Computed values

reduced-density amorphous InGaZnO4 (ρ = 4.75 g cm⁻³), O atom (bonded to 2 In and 1 Ga; 2.77 Å from the defect) at an O vacancy holding two H (charge 0; as two H on metals; the missing O was bonded to 1 In, 1 Ga and 1 Zn; nearest metals Ga at 2.0 Å, Zn at 2.2 Å, In at 2.2 Å, Ga at 3.0 Å and Zn at 3.7 Å) by r2SCAN (remark: such values missed their lab check; a learned potential made the glass) → ¹⁷O quadrupolar coupling constant C_Q 4.45 MHz, quadrupolar asymmetry 0.26